Calculations on GaP(110) contacted by V₃Si with r2SCAN with HSE06 band edges (remark: this method failed a lab check: a barrier's change between two contacts on one III–V crystal; this method failed a lab check: a barrier's change between two nitrides or other such compounds on Si or Ge) yield an n-type barrier height of 1.27 eV and a p-type barrier height of 0.966 eV.
Calculations on Ir(001) in contact with Ca-terminated CaSnO₃(010) (orthorhombic perovskite type) with r2SCAN+rVV10 with HSE06 band edges yield an n-type barrier height of 1.23 eV.
Calculations on trigonal Sb₂Te(0001)/rhombohedral InGaZnO₄(112̄0) with r2SCAN+rVV10 with HSE06 band edges (remark: this method failed a lab check: a barrier's change between two metals on one substrate) yield an n-type barrier height of 0.704 eV and a p-type barrier height of 2.28 eV.
With r2SCAN+rVV10 with HSE06 band edges, we obtain for ZrSiSe/single-layer WSi₂N₄ (remark: this method failed a lab check: a barrier's change between two contacts, against spectra) an n-type barrier height of 1.96 eV and a p-type barrier height of 0.732 eV.